Formula & System & Theory & Remark & Result \\
\hline
adsorbate-free Si(001)-(2×1) strained biaxially by −3.0% in the surface plane & reaction Ge (adatom) + Si (top layer) → Ge (top layer) + Si (adatom) (an adatom's exchange into the top layer), 2.22 nm² surface cell & rev-vdW-DF2//r2SCAN+rVV10 & not checked against measurements & net energy change on reaction, ΔE 0.33 eV; ΔE to the best-site product found 0.08 eV \\
otherwise clean (2×1)-Si(001) with a lone C atom right below the active site & reaction SiH2* → SiH* + H* (decomposition of an adsorbed fragment; the group's H moves to a surface Si atom that is bonded to its site) bridging neighbouring atoms of two dimers in one row (Si and Si), 2.36 nm² surface cell & RPBE//r2SCAN+rVV10 & r2SCAN+rVV10 missed its lab check on barriers; a state with two lone dangling bonds may have a lower, spin-polarized form & forward activation energy 0.41 eV; reverse activation barrier Ea(rev) 0.64 eV \\